Simulation summary

We ran ωB97X-D3(BJ) on vapor-phase GeH4 addition to MoO2Cl2 producing Mo(GeH3O)(OH)Cl2 and found that its r_H–Ge (broken bond, product geometry) is 4.89 Å, its H-Ge Mayer BO (cleaved bond, product) is 0.00, its length of the new hydrogen–oxygen bond in the reaction product is 0.97 Å, its Mayer bond order of the new H-O bond in the product is 0.94, its length of the new germanium–oxygen bond in the reaction product is 1.81 Å and its Mayer bond order of the new Ge-O bond in the product is 0.83.